Simulation summary

Formula & Symmetry & Functional & Spectral extent of optical hyperbolicity [eV] & Average imaginary part of the interband relative permittivity (800–2500 nm) \\
\hline
Co2HoSi2 & I4/mmm, tetragonal & r²SCAN & 0.00 & 32 \\